First-principles data

Formula	Space group	Method	Magnetization M [μB/atom]
Rb3NpO4(OH)2·H2O	P21/c, #14	DFT-r2SCAN	0.00
K2NaUCl6	P21/c	r2SCAN+U	0.30
LaFe9Si4	I4/mcm	DFT-r2SCAN	1.55
NaEuPO4	Cmcm, #63	DFT-r2SCAN	1.00